Computed values

| crystal | system | method | remark | reaction energy of the ligand's uptake [eV] |
|---|---|---|---|---|
| BaF$_{2}$ (111) surface | reaction BaH* + F* + SiH4(g) → BaH2* + SiH3F(g) at a top Ba atom (originally bonded to 7 F), A = 1.48 nm² per surface cell | r2SCAN+rVV10 | not checked against measurements | 1.37 |
| alpha-AlF$_{3}$(11$\bar{2}$0) | reaction Al(Me2amd)2* + F* + H(Me2amd)(g) → Al(Me2amd)3* + HF(g) (Me2amd = N,N'-dimethylacetamidinate) at a top Al atom (originally bonded to 5 F), A = 1.39 nm² per surface cell | ωB97M-V//r2SCAN+rVV10 | not checked against measurements; a state may be metastable | 1.41 |